Computed values

When the etch step F2(g) → F (on the site's neighbour Si) + F (on the site's neighbour Si), with the surface's Si-Si and As-Si parted (the first reaction of F2 near the Si-Si back bond of (*Si)2(*SiH)SiH; doped with As; As in place of a subsurface Si, two bonds from the site) on (2×1)-reconstructed Si(100) surface with each dimer atom capped by a single H (in-plane cell area of 1.18 nm²) is calculated with r2SCAN+rVV10 (remark: a state is metallic, and so sensitive to the k-mesh; for very heavy doping, and the dopant's effect is uncertain by about 0.1 eV), the ZPE correction to the reaction energy (separated reactants → product) is 0.04 eV.
When the etch step (*N)2SiF2 + HCl(g) → (*N)SiClF2 + *NH (HCl breaking the Si-N back bond; once the site has reacted with 1 HF) on β-Si3N4(10-10) with 4.5 NH2 and 4.5 NH per nm² (1.32 nm² cell) is calculated with r2SCAN+rVV10, the ZPE correction to the reaction energy (separated reactants → product) is 0.14 eV.
When the etch step F(g) → F (on the site's own Ge), with the surface's Ge-Si and Ge-F parted, and Si-F formed (the first reaction of F• near the Ge-Si back bond of (*Si)GeF3; once the site has reacted with 2 F2) on Si0.5Ge0.5(100)-(2×1) slab with every dimer atom bonded to a single F (at a site where one Ge atom starts bonded to F at 1.70, F at 1.75, F at 1.75, F at 2.28, Si at 2.37 Å, 1.22 nm² cell) is calculated with r2SCAN+rVV10 (remark: one random arrangement of the alloy), the zero-point energy correction to the reaction energy, from separated reactants to product is 0.06 eV.